| Crystal | Case | Method | Remark | Result |
|---|---|---|---|---|
| GaAs (F-43m) with Pb on 6.25% of the Ga sites (1.4×10²¹ cm⁻³) | periodic array of neutral dopants, at the undoped r2SCAN lattice, no spin-orbit coupling | HSE06 on r2SCAN geometries | not checked against measurements; its carriers are neither clearly free nor bound; the conduction band edge is ill-defined | doping-induced conduction band edge shift ΔEc for the lowest split level (majority spin) -0.555 eV; spectral weight of the lowest CBM-derived majority-spin level 46 %; shift ΔE of the second-lowest CBM-derived majority-spin level upon doping 0.160 eV; spectral weight of the second-lowest level into which the conduction band edge splits, majority spin 52 % |
| Si-N bond breaking by H₂F₃⁻(aq) in SiCN modeled as a Si(CH₃)(NH₂)₂-NHSiH₃ cluster | 3 further explicit waters, etchant at 1 mol/L, associative path | LC-ωPBE-D3(BJ)/SMD//B3LYP-D4 | this method missed its lab check; the change with temperature is unreliable; probably overstates the barrier, as another protonated group would leave first; ωB97M-V's Si-N barriers are far below those from measured etch rates | log10 of the per-bond transition state theory rate in s⁻¹ at 80 °C in 1 M etchant 7.0 |
| a Ga dangling bond (backed by two As and one O) with Ge in place of the Ga near the interface of Al2O3 on Ga-terminated GaAs(001) | 0.7 Å into the GaAs from interface 1, the upper cation-terminated (001) face of GaAs against Al2O3 | r2SCAN | one site in one model; not checked against measurements | passivation reaction energy (negative if exothermic) exchanging atoms with Ge and α-Ga (Fermi level at mid-gap of GaAs) 0.52 eV |
| orthorhombic antimony triselenide | Gd replacing Sb, on the 4c site with 6 Se neighbours at a mean 2.95 Å | r2SCAN+rVV10 with HSE06 band edges | the carriers may be the host's own; a charge may not be stable; 4f levels left out | transition level (2+/0) above Ev 0.28 eV; transition level (2+/0) below Ec 1.14 eV; transition level (0/2-) above Ev 1.30 eV; transition level (0/2-) below Ec 0.11 eV |